DFT results

Nb on the Sc site (Nb(Sc)) in ScCuGa2 [P4/mmm] (1 in 8) was studied in r2SCAN+SOC, where its density of states within about 0.4 eV of the Fermi level equals 0.431 states/eV per atom.

LaGa2Si2 [P-3m1] was studied in r2SCAN+D3(BJ)+SOC, where its density of states within about 0.4 eV of the Fermi level equals 0.333 states/eV per atom.

Within r2SCAN, PtPd4Ni4 [I4/mmm] is found to have a density of states within about 0.4 eV of the Fermi level of 1.068 states/eV per atom, a spin polarisation near the Fermi level of -72.07 % and a largest spin moment on one atom of 1.006 μB.

Within HISS, a neutral P-on-Pt antisite in BaPt2P2 [I4/mmm] (25-atom cell) is found to have a density of states within about 0.4 eV of the Fermi level of 0.216 states/eV per atom.

Within PBEsol, Ti2WNb2C5 [R3m] is found to have a density of states within about 0.4 eV of the Fermi level of 0.323 states/eV per atom.

Within r2SCAN, Tl on the In site (Tl(In)) in ZnIn2 [Fm-3m] (1 in 16) (remark: doubtful) is found to have a density of states within about 0.4 eV of the Fermi level of 0.300 states/eV per atom.

Within HSE03, In5GaP2Sb4 [P1] is found to have a density of states within about 0.4 eV of the Fermi level of 0.041 states/eV per atom.

Within TASK, ScCoC2 [P4/nmm] is found to have a density of states within about 0.4 eV of the Fermi level of 0.180 states/eV per atom.

Within PBEsol, Sn2Si4C3Ge3 [P1] is found to have a density of states within about 0.4 eV of the Fermi level of 0.199 states/eV per atom.

Within PBEsol, Li on the Pd site (Li(Pd)) (site 3 of 7) in Pd13Cu3 [Amm2] (1 in 26) is found to have a density of states within about 0.4 eV of the Fermi level of 1.311 states/eV per atom.

Within r2SCAN, a neutral Al vacancy (next to 6 Al and 6 Cu) in Pt2Cu3Al2 [R3m] (28-atom cell) is found to have a density of states within about 0.4 eV of the Fermi level of 0.391 states/eV per atom.

Ta17CuN18 [R3m] was studied in PBEsol, where its density of states within about 0.4 eV of the Fermi level equals 0.201 states/eV per atom.

Within HSE06, Y4Pd12PS15 [R32] is found to have a density of states within about 0.4 eV of the Fermi level of 0.233 states/eV per atom.

Within HSE06, Mn on the Ru site (Mn(Ru)) in RuRhPt2Al4 [P4mm] (1 in 4) is found to have a density of states within about 0.4 eV of the Fermi level of 0.234 states/eV per atom, a spin polarisation near the Fermi level of 0.44 %, a net spin moment of the cell of 3.252 μB and a largest spin moment on one atom of 3.910 μB.

Within HSE06, Y2Pd6P3 [P31m] is found to have a density of states within about 0.4 eV of the Fermi level of 0.360 states/eV per atom.

Within r2SCAN, Be6Nb8V [P4/mbm] (middle pair) is found to have a density of states within about 0.4 eV of the Fermi level of 0.940 states/eV per atom and an interaction energy of the pair (negative for attraction) of 0.003 eV.